First-principles data

At the r2SCAN ΔSCF on r2SCAN+rVV10 geometries level, a C atom (in C10H14IrO4; bonded to O and 2 C; C-O 1.28 Å, C-C 1.40 to 1.50 Å; one of 2 alike) of the adsorbed product of the step O-H* + Ir(acac)3 → O-Ir(acac)2* + Hacac on hydroxylated alpha-phase Al2O3 (0001) with 15.3 × 10¹⁴ bridging OH groups per cm² (coverage 0.73 per nm²) (remark: not checked against measurements; the product may have lower forms; less sure, as electrons probably drifted into a level that the hole pulls down) shows a core-level C 1s binding-energy shift (relative to C bonded to O and 2 C in gaseous Ir(acac)3) of -1.00 eV and a final-state (screening) part of the C 1s shift (relative to C bonded to O and 2 C in gaseous Ir(acac)3) of -0.86 eV.